Compound & Symmetry & Method & Remark & Hole mass (harmonic mean over directions) [m_e] \\
\hline
In$_{4}$AlP$_{4}$Sb & Imm2, #44 & r2SCAN+rVV10 & doubtful & 0.190 \\